PBEsol predicts that clinopyroxene LiFeSi2O6 (C2/c) (remark: not the ground state) has a total magnetic moment per atom of 0.50 μB per atom.
r2SCAN predicts that Zn4NiP7 (P1) (intermediate defect pair) (remark: doubtful: the reference from which the result counts may be unsound) has a pairwise interaction energy ΔE_int (positive = repulsive) of -0.748 eV.
HSE06 predicts that Ga4NP2Sb(11-20) (P3m1) (5.7-Å-thick slab) has an ionization potential (IP) of 5.39 eV.
PBEsol predicts that Ba2Rh (P-3m1) has a formation enthalpy of -0.13 eV atom⁻¹.
r2SCAN gives Hf9In2Ga25 (Imm2) (intermediate defect pair) a closest separation of the In atom pair of 3.840 Å.
PBEsol+DMFT predicts that the (110) surface of Ta5Ru (P4/mmm) (4.5 Å film) has a largest long-lived d-shell local moment in the paramagnetic state of 0.070 μB, a highest instantaneous on-site magnetic moment of the d electrons of 1.529 μB and a quasiparticle mass enhancement of 1.016.
PET-MAD-S 1.6 (machine-learned potential) predicts that Hf substituting for Ti in MoSi2-type Ti2Pd (I4/mmm) (1 in 18) has an energy of substitution of 0.08 eV.
SevenNet-0 (machine-learned potential) gives SrPt3Si2 (P63/mmc) a G_VRH of 24.10 GPa, a VRH Young's modulus of 67.85 GPa, an elastic stiffness constant C11 of 186.0 GPa, an elastic stiffness constant C12 of 144.8 GPa, an elastic stiffness constant C13 of 87.59 GPa and an elastic stiffness constant C33 of 134.8 GPa.
r2SCAN predicts that TaAlN2(11-20) (P3m1) (6.2-Å-thick slab) has a γ_surf of 1.30 J m⁻².
HSE06 predicts that a (10-11) slab of Fr2BiF6 (with a thickness of about 8 Å, orientation given in the ordered crystal's own axes) has a calculated VBM–CBM gap of 0.00 eV.
SevenNet-0 (machine-learned potential) gives SrCo2Ga2 (I4/mmm) a mean atomic volume of 18.0 Å3/atom.
r2SCAN predicts that a V_Nb^0 center (site 3 of 3) in TaNb5C3 (R3) (simulation box of 36 atoms) has a D(E) averaged from about 0.4 eV below to about 0.4 eV above E_F of 0.489 states/eV per atom.
PBEsol gives a Sc_Zr center in ZrGe2N4 (Cc) (1-in-4 replacement) a total spin moment m_s of the cell of 1 μB and a largest single-site spin moment (m_max) of 0.222 μB.
AM05 gives Cs2KNaAu2As2 (Pm) (remark: doubtful: it includes the strain energy of another functional's geometry) a K3NaAu2As2–Cs3NaAu2As2 mixing energy (Pm endmembers as reference) of 14.55 meV/atom.
HISS gives FePt5Zn4(110) (P4/mmm) (4.0-Å-thick slab) a D(E) averaged from about 0.2 eV below to about 0.2 eV above E_F of 0.273 states/eV per atom, a spin polarisation near the Fermi level of -14.96 % and a largest single-site spin moment (m_max) of 3.571 μB.
r2SCAN+D4 gives CdHg4Se2Te3(100) (I-4m2) (9.0-Å-thick slab) an E_vac − E_CBM of 4.46 eV.
r2SCAN predicts that a Hf_Ta center in LiTaCoGa (F-43m) (1-in-8 replacement) has a unit-cell parameter a of 5.889 Å, an average distance from the dopant site to its 8 nearest neighbors of 2.591 Å and a relative change in volume per atom of 0.946 %.
HSE06 gives SrMgHfZrSb4 (P-1) (remark: doubtful) a D(E) averaged from about 0.4 eV below to about 0.4 eV above E_F of 0.174 states/eV per atom.
r2SCAN predicts that PdAu3In2(100) (C2/m) (17.8-Å-thick slab) has a workfunction of 4.42 eV.
PBEsol gives Y2RuCo(110) (Fm-3m) (11.8-Å-thick slab) a workfunction of 3.62 eV.
PBEsol gives the (001) surface of AuBiTe (P213) (13.8 Å film) a D(E) averaged from about 0.2 eV below to about 0.2 eV above E_F of 0.415 states/eV per atom.
r2SCAN+D3(BJ) gives a 2D slab of TaMo2Se6 (Cm) (1L) a calculated VBM–CBM gap of 0.00 eV.
r2SCAN+D3(BJ)-ATM predicts that S substituting for O (3-fold site) in Rb2H2SeO2Cl4 (Cmc21) (1 in 8) has a calculated width of the largest electronic gap close to E_F of 2.757 eV and a calculated energy of the lowest unoccupied state relative to the highest occupied state of 2.757 eV.
PBEsol predicts that Sr2ZnReO6 (I4/m) has a formation enthalpy of -2.24 eV atom⁻¹.